BeMgSn2Sb4 [I-42m] | PET-OMat-S+D3(BJ) (machine-learned potential) | elastic stiffness constant C44 30.04 GPa | Poisson's ratio from the Hill-averaged bulk and shear moduli 0.295 | polycrystalline longitudinal elastic wave velocity v_l 3.777 km/s | v_t (polycrystal) 2.037 km/s | θ_D from elastic constants 216.3 K
NaHTe [P21/m] | TASK (remark: doubtful) | directional harmonic mean hole mass ⟨1/m_h*⟩⁻¹ 0.743 m0
Zr4Si2CN [P-3m1] | hybrid DFT (HSE06) | calculated energy gap 0.00 eV
HfW4Se10 [P-3m1] | r2SCAN+rVV10 | V/N 21.4 A^3/atom
ZrMo2N3 [P-6m2] | hybrid DFT (HSE06) | density of states N(E) averaged over approximately E_F ± 0.4 eV 0.317 states/eV per atom
BaAuGe3 [I4mm] | HSE12 | density of states N(E) averaged over approximately E_F ± 0.2 eV 0.173 states/eV per atom
TiVMoSnS8 [P2/m] | PBEsol+DMFT | maximum dynamically screened moment of a d shell in the paramagnetic state 0.978 μ_B | highest instantaneous on-site magnetic moment of the d electrons 1.918 μ_B | m*/m_band 1.730
Au2In3Sb [R3m] | DFT (PBEsol) | V/N 23.9 A^3/atom
SrPt2Ag3 [P6/mmm] | DFT-LDA (remark: doubtful: it includes the strain energy of another functional's geometry) | ΔH_f -0.26 eV atom⁻¹
SiMoO5 [C2/c] | hybrid DFT (HSE06) | highest Γ-point phonon frequency of the simulation cell 1097 cm⁻¹
K2MgH3F [Immm], biaxial ε_∥ = +1%, (001) plane | DFT (PBEsol) | ΔE vs. the undeformed cell 0.657 meV per atom | mean in-plane stress (negative in compression) 0.671 GPa
Sr2ZnPBi [P21/m] | DFT (PBEsol) (remark: without LO-TO splitting) | highest Γ-point phonon frequency 363 cm⁻¹
ZrNbSi2O7 [C2] | DFT (PBEsol) (remark: doubtful: the cells may be in different spin or electronic states, so their differences needn't come from the stated change) | V/N 11.8 A^3/atom
CuHg2AlSe4 [I-4] | TASK | effective mass of electrons 0.09 m0
Sr2TiRuO6 [I4/m], at 20 gigapascals | TM | calculated energy gap 0.00 eV
AgInSe2 (silver indium selenide) [R-3m], -0.75% axial strain in the [1-100] direction | HSEsol | ΔE vs. the undeformed cell 0.259 meV per atom | σ_uniaxial (tensile > 0) -0.622 GPa
Al5As4Sb [I-4] | DFT (r2SCAN) | min. optical phonon freq. at Γ (imag. as negative) 105.9 cm⁻¹ | orientation-averaged phonon thermal conductivity at room temperature 50.05 W/(m K) | lattice contribution to the thermal conductivity normal to the c axis at room temperature 49.74 W/(m K) | lattice thermal conductivity in the c direction at room temperature 50.68 W/(m K) | mean κ_lat of the monoisotopic crystal at room temperature 50.76 W/(m K)
Gd3ScN [Pm-3m] | MACE-MPA-0 (machine-learned potential) | isotropic shear modulus μ (Hill approximation) 44.03 GPa | E_Hill 108.8 GPa | elastic stiffness constant C11 116.1 GPa | elastic stiffness constant C12 44.90 GPa | elastic stiffness constant C44 50.76 GPa | Poisson's ratio from the Hill-averaged bulk and shear moduli 0.236
Al4As3Sb [Amm2] | DFT (PBEsol) | effective mass of electrons 0.15 m0
Ti4GaSn [C2/m] | hybrid DFT (HSE06) | ΔH_f -0.37 eV atom⁻¹
IrAgCu2 [P4/mmm], at 5 gigapascals | DFT (r2SCAN) (remark: without LO-TO splitting) | highest Γ-point phonon frequency 238 cm⁻¹
CaCdAsH [P63mc] | SevenNet-0 (machine-learned potential) | V/N 20.5 A^3/atom
Mg6CdZnTe8 [P4/mmm] | MACE-MPA-0 (machine-learned potential) | bulk elastic modulus 43 GPa
Zr3Ti3Te4 [Amm2], +2% axial strain in the [100] direction | rVV10 | V/N 24.9 A^3/atom